DFT results

| crystal | symmetry | case | theory | remark | result |
|---|---|---|---|---|---|
| monoclinic (P21/c) Hf0.5Zr0.5O2 with Al on 12.5% of the cation sites and F on 6.25% of the anion sites | - | stress-free, one quasi-random Hf14Zr14Al4O60F4 cell | r²SCAN+rVV10 | not checked against measurements; a more distorted form of the stress-free polar phase is lower | energy relative to the polar o-phase (Pca2_1) -44.1 meV per formula unit |
| isolated neutral Li–Ba diatomic system | - | lowest-energy electronic state found | scalar-relativistic r²SCAN | - | energy of the second-lowest electron configuration found relative to the lowest at r = 2.2 Å 0.36 eV; energy of the second-lowest electron configuration found relative to the lowest at r = 2.4 Å 0.14 eV; energy of the second-lowest electron configuration found relative to the lowest at r = 2.6 Å 0.07 eV; energy of the second-lowest electron configuration found relative to the lowest at r = 2.8 Å 0.20 eV; energy of the second-lowest electron configuration found relative to the lowest at r = 3 Å 0.02 eV |
| aqueous cleavage of the Hf-O bond of Hf(OH)3-OZr(OH)3 (a cluster model of doped or mixed HfO2) by HF2⁻ | - | 3 additional explicit water molecules, 1 M etchant, pathway in which the metal first binds the incoming group | ωB97M-V/SMD//B3LYP-D4 | this method missed its lab check; the metal has fewer neighbors than in many solids, so may react far more easily than its film; the metal may hold too few waters; ωB97M-V's barriers on metals are below measured ones; forms with a further bridge, which can be much lower, were left out | contribution of the gas-phase electronic energy to Δ‡G at T = 25 °C 62.6 kJ mol⁻¹; continuum solvation contribution to ΔG‡ at 25 °C 5.0 kJ mol⁻¹; ZPE contribution to ΔG‡ at 25 °C -6.7 kJ mol⁻¹; thermal enthalpy contribution to ΔG‡ at 25 °C 0.5 kJ mol⁻¹; entropic component of the activation free energy (−TΔS, 25 °C) -3.2 kJ mol⁻¹ |
| e + Rh(PF$_{3}$)$_{3}$ → PF$_{3}$ + Rh(PF$_{3}$)$_{2}$+ + 2e (dissociative ionization, gas phase) | - | - | r²SCAN-D4//ωB97X-D3(BJ) | not checked against measurements | reaction threshold energy from thermochemistry at 0 K 9.01 eV |
| ZnGaInO$_{4}$ | P2/m | substitutional Mn impurity at the Ga site (MnGa), Ga and Zn ordered in rows, charge +1, spin 3/2, about Cs symmetry, nucleus: Zn with 4 O at 1.96 to 2.04 Å, 3.36 Å from the atom with the most spin, mean of 2 alike | r²SCAN on HSE06 geometries | the isotropic part lacks core polarization | isotropic part of the zinc-67 hyperfine coupling 3.58 MHz; axial hyperfine parameter b(⁶⁷Zn) (where A∥ = a + 2b) 0.28 MHz |
| isolated neutral B–Ba diatomic system | - | lowest-energy spin-unrestricted solution found | scalar-relativistic Hartree-Fock | unlike r2SCAN's | number of excess majority-spin electrons at a distance of 1.8 Å 3 |
| electron-attachment-induced cleavage of vapor-phase RuCl₂Br into neutral RuCl₂ and the atomic bromine anion | - | - | B2GP-PLYP-D3(BJ)//ωB97X-D3(BJ) | not checked against measurements | reaction threshold energy from thermochemistry at 0 K -1.23 eV |
| Hf-substituted anatase TiO$_{2}$ (1 Hf on Ti sites per 8 formula units) | - | P$\bar{4}$2m film, (101) orientation, biaxial strain of 0%, with a, b, c as in ideal anatase | PBEsol on r²SCAN+rVV10 geometries | not checked against measurements | a-axis Born effective charge averaged over the O atoms -3.19 e; mean Born effective charge Z*$_{bb}$ of O -3.19 e; average dynamical effective charge of oxygen in the c direction -2.79 e |